{"compound": "LaPtZn", "space_group": "P-6m2", "method": "rev-vdW-DF2", "bulk modulus [GPa]": 88}
{"compound": "trigonal Ba2SrBi2", "space_group": "P-3m1", "method": "GGA-PBEsol", "bulk modulus [GPa]": 27}
{"compound": "hexagonal RbKLiP", "space_group": "P6_3mc", "method": "HISS", "remark": "doubtful: it relaxed to a cell whose proportions differ from the given one's by over 8%", "bulk modulus [GPa]": 11}
{"compound": "Ba2CaZn3O3S3", "space_group": "R3", "method": "MACE-MPA-0 (machine-learned potential)", "bulk modulus [GPa]": 56}
{"compound": "triclinic Rb3GaF6", "space_group": "P-1", "method": "GGA-PBEsol", "bulk modulus [GPa]": 36}
{"compound": "Al2SeSTe", "space_group": "Cc", "method": "GGA-PBEsol", "bulk modulus [GPa]": 26}
{"compound": "orthorhombic V3CN2", "space_group": "Ima2", "method": "GGA-PBEsol", "bulk modulus [GPa]": 297}
{"compound": "YMn2Cd", "space_group": "R3m", "method": "MACE-MPA-0 (machine-learned potential)", "bulk modulus [GPa]": 71}